ScTaFeRu (space group F-43m)
functional: r2SCAN meta-GGA
remark: The state that began with all its spins parallel has lost its moments, and lies 9.5 meV per spin above this order in r2SCAN, which is far less than parallel spins do in the model. So its spins don't follow the model, and none of these values can be relied on
mean spins by Hirshfeld partitioning (Fe): 0.93 μB

Zn4P6ON12 (space group I-43m), calculated at 600 K
functional: r2SCAN meta-GGA
Γ_4ph as a percentage of Γ_total for heat-carrying phonons: 8
Wigner coherence term as a percentage of total κ_L: 4

CuGa3As2Se2 (space group P-4m2), Mn incorporated on the Cu sublattice (Mn_{Cu}), at the allowed chemical potentials that minimize its formation energy
functional: r²SCAN with HSE06 band edges
remark: further charges may be stable
midgap formation energy: 0.21 eV

Cs2HgNbBr6 (space group R-3m)
functional: r²SCAN+rVV10
average Cs Bader charge: 0.87 e
average Hg Bader charge: 0.01 e
average Nb Bader charge: 1.96 e
average Br Bader charge: -0.62 e

Ba6AgN3 (space group P-1)
functional: r²SCAN+rVV10
enthalpy of formation: -0.56 eV per atom

Tl2Ni(SeO3)2 (space group C2/m)
functional: HSE06 hybrid DFT
calculated smallest direct gap: 2.69 eV
calculated electronic band gap E_g with SOC included: 2.67 eV

orthorhombic zinc monoarsenide, N incorporated on the As sublattice (N_{As})
functional: HSE06 hybrid DFT
(0/2-) thermodynamic transition level above the valence band edge: 0.84 eV
(0/2-) thermodynamic transition level below the conduction band edge: 0.06 eV

Sn5TeSe4 (space group C2/m), conduction electrons
functional: HSE06 with spin–orbit coupling
thermoelectric power at 600 K and a carrier density of 1e+21 cm⁻³: -62 uV/K

InGa4Sb5 (space group R3m)
functional: r²SCAN+rVV10
vibrational free energy F_vib at T = 200 K: -5 meV/atom

Sc4Ni2RhAu (space group R-3m), 197Au Mössbauer spectrum
functional: r2SCAN meta-GGA
Au quadrupole splitting: -0.16 mm/s
electric field gradient (EFG) V_zz at gold nuclei: -1.50 ×10²¹ V/m²
EFG asymmetry (Au): 0.00

TlGaSnSe3 (space group Cmcm), Sn-119 Mossbauer data
functional: r²SCAN+rVV10
EFG asymmetry (Sn): 0.17

CuAl2AsSe2 (space group I-4m2)
functional: r2SCAN meta-GGA
remark: signs depend on the cell's orientation
second-order non-linear optical coefficient d31: 2.24 pm/V

Al0.5625Ga0.4375As0.3125Sb0.6875/GaSb heterojunction on a (001) GaSb substrate
functional: HSE06 with spin–orbit coupling
band offset CBM(second layer) − CBM(first layer): -0.254 eV

CoNiP2 (space group Pmc21)
functional: r²SCAN with spin–orbit coupling
magnetic anisotropy energy density: 0.014 MJ/m³
magnetic anisotropy ΔE: 0.0041 meV per magnetic atom

indium(III) nitride (InN), N interstitial (N_{i})
functional: r²SCAN with HSE06 band edges
remark: further charges may be stable
(3+/2+) thermodynamic transition level above the valence band edge: 0.22 eV
(3+/2+) thermodynamic transition level below the conduction band edge: 0.45 eV
(2+/+) thermodynamic transition level below the conduction band edge: 0.09 eV

Fe2Pd5Pt (space group Pbam)
functional: r²SCAN with spin–orbit coupling
magnetic anisotropy energy density: 0.078 MJ/m³
magnetic anisotropy ΔE: 0.028 meV per magnetic atom
anisotropy field: 0.21 T
dimensionless magnetic hardness (κ): 0.34
theoretical maximum energy product: 119 kJ/m³

La6WO12 (space group R-3), Gd incorporated on the La sublattice (Gd_{La})
functional: r²SCAN with HSE06 band edges
remark: further charges may be stable; 4f levels left out
(2+/+) thermodynamic transition level above the valence band edge: 0.78 eV
(+/0) thermodynamic transition level above the valence band edge: 0.90 eV

NiPd3 (space group I4/mmm)
functional: r²SCAN with spin–orbit coupling
magnetic anisotropy energy density: 0.46 MJ/m³
magnetic anisotropy ΔE: 0.16 meV per magnetic atom
anisotropy field: 2.8 T
dimensionless magnetic hardness (κ): 1.88
theoretical maximum energy product: 32 kJ/m³

Ca3MgZn (space group Pm-3m)
functional: r2SCAN meta-GGA
electric field gradient (EFG) V_zz at magnesium nuclei: -1.07 ×10²¹ V/m²
EFG asymmetry (Mg): 0.00
magnitude of C_Q(Mg): 5.16 MHz
highest Mg NQR frequency: 1.55 MHz
electric field gradient (EFG) V_zz at zinc nuclei: -2.22 ×10²¹ V/m²
EFG asymmetry (Zn): 0.00

FeIrAl2 (space group P4/mmm)
functional: r2SCAN meta-GGA
electric field gradient (EFG) V_zz at iridium nuclei: 15.0 ×10²¹ V/m²
EFG asymmetry (Ir): 0.00
magnitude of C_Q(Ir): 296 MHz
highest Ir NQR frequency: 148 MHz

BaSnS2 (space group P21/c)
functional: r²SCAN with spin–orbit coupling
undoped Seebeck coefficient at 900 K in the density-of-states scattering model: -142 uV/K

Cu2MoTe4 (space group I-42m)
functional: HSE06 with spin–orbit coupling
600 K thermoelectric power (TEP) without doping: 271 uV/K
900 K thermoelectric power (TEP) without doping: 203 uV/K

HgCd3Se4 (space group Pmn21)
functional: r²SCAN+rVV10 and r²SCAN
polaron effective mass m_p* (holes): 1.1 mₑ

Bi2(SO4)3 (space group C2/c), holes
functional: HSE06 with spin–orbit coupling
maximum PF/τ at 600 K: 18 ×10¹⁰ W/(m K² s)
maximum PF/τ at 900 K: 18 ×10¹⁰ W/(m K² s)

Mg8IrGa2 (space group C2/m)
functional: r2SCAN meta-GGA
electric field gradient (EFG) V_zz at iridium nuclei: -11.1 ×10²¹ V/m²
EFG asymmetry (Ir): 0.17
magnitude of C_Q(Ir): 219 MHz
highest Ir NQR frequency: 110 MHz

CsLuS2 (space group R-3m)
functional: GW (G₀W₀@r²SCAN)
calculated band gap: 3.68 eV

amorphous Co73Ge13Zr9B5
functional: r2SCAN meta-GGA
remark: a learned potential made the glass; the density missed its lab check
mean coordination by solid-angle shells: 12.135
mean bond length by solid-angle shells: 2.567 Å

Cr5S4 (space group I4/m)
functional: r²SCAN with spin–orbit coupling
magnetic anisotropy energy density: 0.0030 MJ/m³
magnetic anisotropy ΔE: 0.0006 meV per magnetic atom

V3PtC (space group R-3m)
functional: r2SCAN meta-GGA
reflectivity at 450 nm: 55 %
reflectivity at 550 nm: 52 %
reflectivity at 633 nm: 54 %
reflectivity at 650 nm: 55 %

Ca2Pd5Au4 (space group Fmmm)
functional: r2SCAN meta-GGA
electric field gradient (EFG) V_zz at gold nuclei: -19.3 ×10²¹ V/m²
EFG asymmetry (Au): 0.21

MgZn3O4 (space group Pmn21), H interstitial (H_{i}), at the allowed chemical potentials that minimize its formation energy
functional: r²SCAN with HSE06 band edges
defect formation energy of the +1 charge state for E_F at the valence band edge: -1.01 eV

aluminium tantalate (AlTaO4) (space group C2/m), W incorporated on the Ta sublattice (W_{Ta})
functional: r²SCAN with HSE06 band edges
number of unpaired electrons in the -1 charge state: 2